ωB97M-V/SMD//B3LYP-D4 predicts that the INT2 structure on the aqueous-phase pathway for Si–O scission of Si(OSiH3)(OH)F-OSiH3 (a molecular model of SiO2) by the H2F3⁻ anion (3 further explicit waters, etchant at 1 mol/L, associative path; at this point: adduct) has a WBI of the Si–O bond to the leaving group of 0.38, a central Si atomic charge (IAO) of 1.97 e and an IAO charge on the leaving O of -0.85 e.
ωB97M-V/SMD//B3LYP-D4 gives the intermediate in the aqueous cleavage of the Si-O bond of Si(OSi(OH)3)(OH)2-OSi(OH)3 (a cluster model of SiO2) by water (helped by H3PO4) (3 further explicit waters, etchant at 1 mol/L, associative path; at this point: adduct) a WBI of the Si–O bond to the leaving group of 0.68, a central Si atomic charge (IAO) of 1.90 e and an IAO charge on the leaving O of -1.02 e.
ωB97M-V/SMD//B3LYP-D4 predicts that the second intermediate in the aqueous cleavage of the Si-O bond of Si(OH)3-OB(OH)3⁻ (a cluster model of borosilicate glass) by HF with HCl (3 further explicit waters, etchant at 1 mol/L, its parts already together, associative path; at this point: adduct) has a WBI of the Si–O bond to the leaving group of 0.73, a central Si atomic charge (IAO) of 1.92 e, an IAO charge on the leaving O of -0.90 e and a Wiberg bond order of the new Si–F bond of 0.51.
ωB97M-V/SMD//B3LYP-D4 predicts that the third transition state in the aqueous cleavage of the Si-O bond of Si(NH2)2(OH)-OSiH3 (a cluster model of silicon oxynitride) by H2F3⁻ (3 further explicit waters, etchant at 1 mol/L, associative path; at this point: Si-F forms) has a WBI of the Si–O bond to the leaving group of 0.66, a central Si atomic charge (IAO) of 1.88 e, an IAO charge on the leaving O of -1.02 e and a Wiberg bond order (WBO) of the forming silicon–fluorine bond of 0.09.
ωB97M-V/SMD//B3LYP-D4 gives the fourth transition state in the aqueous cleavage of the Si-O bond of Si(NH2)(OH)2-OSiH3 (a cluster model of silicon oxynitride) by H3PO4 with H3O⁺ (3 further explicit waters, etchant at 1 mol/L, its parts already together, associative path; at this point: Si-O breaks and H transfer) a WBI of the Si–O bond to the leaving group of 0.69, a central Si atomic charge (IAO) of 1.86 e and an IAO charge on the leaving O of -1.02 e.
ωB97M-V/SMD//B3LYP-D4 predicts that the second intermediate in the aqueous cleavage of the Si-O bond of Si(CF3)(OH)2-OSiH3 (a cluster model of a low-k film or a silane's monolayer) by HF2⁻ (3 further explicit waters, etchant at 1 mol/L, associative path; at this point: adduct) has a WBI of the Si–O bond to the leaving group of 0.38, a central Si atomic charge (IAO) of 1.77 e, an IAO charge on the leaving O of -0.86 e and a Wiberg bond order of the new Si–F bond of 0.55.
ωB97M-V/SMD//B3LYP-D4 gives the first transition state in the aqueous cleavage of the Si-O bond of Si(OH)3-OPO(OH)2 (a cluster model of phosphosilicate glass) by two HF (3 further explicit waters, etchant at 1 mol/L, its parts already together, associative path; at this point: Si-F forms and H transfer) a WBI of the Si–O bond to the leaving group of 0.62, a central Si atomic charge (IAO) of 1.93 e, an IAO charge on the leaving O of -0.97 e and a Wiberg bond order (WBO) of the forming silicon–fluorine bond of 0.23.
ωB97M-V/SMD//B3LYP-D4 gives the first transition state in the aqueous cleavage of the Si-O bond of Si(CH2CH2CF3)(OH)2-OSiH3 (a cluster model of a low-k film or a silane's monolayer) by HF2⁻ (3 further explicit waters, etchant at 1 mol/L, associative path; at this point: Si-F forms) a WBI of the Si–O bond to the leaving group of 0.60, a central Si atomic charge (IAO) of 1.81 e, an IAO charge on the leaving O of -1.02 e and a Wiberg bond order (WBO) of the forming silicon–fluorine bond of 0.25.